First-principles data

Q: What does DD-PBE0 on HSE06 geometries give for Cu at the Zn position neighboring a vacancy on the O sublattice (Cu_Zn–V_O) in wurtzite ZnO (space group P6_3mc) (net charge 0, electron spin 1/2, roughly Cs local symmetry) (remark: this charge is never the stable one)?
A: The net spin on all the Cu atoms is 0.76 electrons, the net spin on all the O atoms is 0.23 electrons and the net spin on all the Zn atoms is 0.01 electrons.

Q: What does HSE06 give for Cu at the Y position (Cu_Y) in cubic Y2O3 (charge state +2, S = 1, Y site with 6 O neighbors at 2.28 Å on average, approximate C1 symmetry) (remark: a lower, rearranged state exists)?
A: The net spin on all the Cu atoms is 0.00 electrons, the net spin on all the O atoms is 2.04 electrons and the net spin on all the Y atoms is -0.04 electrons.

Q: What does r²SCAN on HSE06 geometries give for a Cu substitutional (Cu_Ge) in diamond-cubic Ge (space group Fd-3m) (q=-1, S=1, approx. C3v, expt. lattice) (remark: the ground state is unsure; probably depends on the cell's size; sensitive to the k-mesh)?
A: The net spin on all the Cu atoms is 0.28 electrons and the net spin on all the Ge atoms is 1.72 electrons.